DFT results

Crystal, Space group, System, Functional, Remark, Result, expt.
cubic AlCl6Fr2K, #225, -, GAM, doubtful: it includes the strain energy of another functional's geometry, formation energy -1.69 eV/atom, -
rhombohedral ordered Mg0.375Zn0.625O, #160, "neutral zinc vacancy (site 2 of 5), 48 atoms per supercell", DFT (PBEsol), "doubtful: the moment doesn't fit the electron count, so bands are partly filled on this k-mesh", calculated largest gap near EF 1.039 eV; calculated energy gap between occupied and unoccupied states 0.000 eV, -
rhombohedral BaMgO8Se2, #148, -, DFT (r2SCAN), -, stiffness matrix element C44 37.62 GPa; polycrystalline Poisson's ratio ν (Hill average) 0.242; aggregate compressional wave velocity VP 4.615 km s⁻¹; transverse sound velocity vt of the polycrystalline aggregate 2.693 km s⁻¹; Debye temperature derived from elastic moduli 371.2 K, -
tetragonal CdK2S4Sn, #82, "(100) facet, 18.1 Å thick", HISS, -, calculated energy band gap 3.36 eV, bulk CdK2S4Sn (monoclinic): band gap = 2.2 eV
HfZr5N3, Cmmm, "neutral Hf vacancy, 36-atom cell", DFT (PBEsol), -, average DOS within approximately ±0.4 eV of the Fermi level 0.581 states/eV per atom, -
cubic PuRh3, #221, "(111) facet, 6.8 Å thick", SOGGA, -, workfunction 3.90 eV, -
rhombohedral In2O6SnSr, #146, "neutral antisite indium on the tin sublattice, 40-atom cell, chemical potentials of the pure elements", DFT (r2SCAN), -, E_form 2.30 eV, -
monoclinic La6P5S, #12, "(010) facet, 6.3 Å thick", hybrid DFT (HSE06), -, calculated energy band gap 0.00 eV, -
trigonal CoNi3Pt2, #156, -, DFT (r2SCAN), -, bulk modulus 218 GPa, -
hexagonal C2GaV3, #194, "tin-on-gallium substitution, 1-in-8 replacement", DFT (r2SCAN), -, average DOS within approximately ±0.4 eV of the Fermi level 0.546 states/eV per atom, -
BaLaAuTe3, Cmcm, "Co substituting for Au, 1 in 6", DFT (PBEsol), -, substitution energy E_sub 1.21 eV, -
tetragonal Ga2MgN4Sn, #121, "indium-on-tin substitution, 1-in-4 replacement", r²SCAN+D3(BJ), doubtful: it includes the strain energy of another functional's geometry, substitution energy E_sub 1.76 eV, -